Crystal	Space group	Case	Theory	Remark	Result
Au	Fm-3m	(111) surface, 14.4 Å film	DFT-PBE	-	near-Fermi-level density of states (DOS, window half-width ≈ 0.2 eV) 0.299 states/eV per atom
(001) indium surface	Im-3m, #229	5.7 Å film	DFT-PBE	-	near-Fermi-level density of states (DOS, window half-width ≈ 0.2 eV) 0.598 states/eV per atom
LaFeSi	P4/nmm	-	DFT-PBE	-	near-Fermi-level density of states (DOS, window half-width ≈ 0.2 eV) 0.889 states/eV per atom
W4Cr	R-3m	(0001) surface, 9.0 Å film	DFT-PBE	-	near-Fermi-level density of states (DOS, window half-width ≈ 0.2 eV) 0.939 states/eV per atom
FePtNi2	Pmmm	(110) surface, 8.3 Å film	DFT (LDA)	-	near-Fermi-level density of states (DOS, window half-width ≈ 0.2 eV) 1.214 states/eV per atom; spin polarization ratio near the Fermi energy -47.39 %; maximum local spin moment 2.817 μ_B
rock-salt VC	Fm-3m	(001) surface, 18.5 Å film	DFT-PBE	-	near-Fermi-level density of states (DOS, window half-width ≈ 0.2 eV) 0.544 states/eV per atom
SnZrS$_{2}$Se$_{2}$	Pm, #6	2D sheet, 2 layers	PBE+D3(BJ)	-	near-Fermi-level density of states (DOS, window half-width ≈ 0.2 eV) 0.170 states/eV per atom
(0001) rhombohedral antimony surface	R-3m, #166	11.1 Å film	PBEsol+SOC	doubtful	near-Fermi-level density of states (DOS, window half-width ≈ 0.2 eV) 0.082 states/eV per atom
aluminum	-	(10-10) thin film, about 7 Å thick, with Ag for the outermost Al	MS2	doubtful	near-Fermi-level density of states (DOS, window half-width ≈ 0.2 eV) 0.408 states/eV per atom
NbSeTe	P6$_{3}$mc, #186	2D sheet, 5 layers	PBE+D3(BJ)	-	near-Fermi-level density of states (DOS, window half-width ≈ 0.2 eV) 1.006 states/eV per atom
FeCoNi	I4mm	-	DFT (LDA)	-	near-Fermi-level density of states (DOS, window half-width ≈ 0.2 eV) 1.180 states/eV per atom; mean magnitude of the group velocity on the Fermi surface 2.586 10⁵ m/s; spin polarization ratio near the Fermi energy -62.21 %; maximum local spin moment 2.474 μ_B
(110) Al$_{4}$Co$_{3}$ surface	C2/m, #12	10.9 Å film	DFT-PBEsol	-	near-Fermi-level density of states (DOS, window half-width ≈ 0.2 eV) 1.000 states/eV per atom
Li2AuGa	F-43m	(110) surface, 6.5 Å film	DFT (LDA)	-	near-Fermi-level density of states (DOS, window half-width ≈ 0.2 eV) 0.383 states/eV per atom
(111) silver surface	-	18.7 Å film	SCC-DFTB (tight binding)	-	near-Fermi-level density of states (DOS, window half-width ≈ 0.2 eV) 0.333 states/eV per atom
(0001) In$_{3}$Ni$_{2}$ surface	P-3m1, #164	10.6 Å film	WC	-	near-Fermi-level density of states (DOS, window half-width ≈ 0.2 eV) 0.468 states/eV per atom
(11-20) MoNaO$_{2}$ surface	R-3m, #166	7.1 Å film	DFT-r2SCAN	-	near-Fermi-level density of states (DOS, window half-width ≈ 0.2 eV) 0.214 states/eV per atom